According to PBEsol, rhombohedral Sc2 Se3 (R-3, #148) has a theoretical smallest direct gap of 0.973 eV. As measured, Sc2 Se3 (Fddd) has a band gap of 2.13 eV.